Computed values

DFT-HSE06 predicts that Zn_i near the amorphous SiO2/amorphous InGaZnO4 interface, model 2 (0.7 Å into the amorphous SiO2 from interface 1, bonded to 4 O at charge +2, bonded to 4 O at charge 0) (remark: one site in one model; one charge is only metastable; includes a wider rearrangement of the stack; not converged with the cell's size; this method missed its lab check; includes rebonding) has an energy of the vertical +1 → +2 charge transition level measured from the valence band edge of amorphous InGaZnO4 of 1.14 eV, an E(q = +2, geometry of q = +1) − E(q = +2, relaxed geometry) of 1.61 eV and a ΔQ = (Σ mi ΔR_i²)^½ between charge states +2 and +1 of 27.4 amu^½ Å.
RPBE on r²SCAN geometries predicts that Ti-site P in amorphous Ru50Ti50 (mean over sites) (remark: not checked against measurements; a learned potential made the glass; only 1 site gave a value) has an E_f of the substitutional defect relative to bulk P and bulk Ti of -0.56 eV.
ωB97M-V/SMD//B3LYP-D4 gives the third transition state in the aqueous cleavage of the Si-N bond of Si(OH)3-NHSi(OH)3 (a cluster model of silicon nitride) by F⁻ with NH4⁺ (3 further explicit waters, etchant at 1 mol/L, its parts already together, associative path; at this point: Si-N breaks) a Wiberg bond index (WBI) for the Si-N bond to the departing group of 0.22, an intrinsic atomic orbital partial charge on the central silicon atom of 1.93 e and an intrinsic atomic orbital (IAO) charge of the departing nitrogen of -0.99 e.
r²SCAN on HSE06 geometries predicts that Ag(C) in diamond (C) (charge +2, spin 1/2, about C3v symmetry, nucleus: C with 3 C at 1.49 Å and 1 Ag at 1.89 Å, with the most spin) (remark: in a test radical the isotropic part was over 25% off the all-electron value) has an A_iso(¹³C) of 106 MHz and an axial component b of the carbon-13 hyperfine tensor (A∥ = a + 2b) of 61.1 MHz.